DFT results

a Si vacancy near the interface of SiO2 on 4H-SiC(1-100), 2.8 Å into the 4H-SiC from interface 1, at a site bonded to 4 C by HSE06 (remark: one site in one model; one charge is only metastable; this method missed its lab check) → defect level (-3/-4) above E$_V$ of 4H-SiC 3.52 eV, E$_{CBM}$ − ε(-3/-4) in 4H-SiC -0.38 eV, thermodynamic transition level ε(-3/-4) relative to the valence band maximum of amorphous SiO$_2$ 5.67 eV, E$_C$ − E$_t$ (-3/-4, a-SiO$_2$) 1.80 eV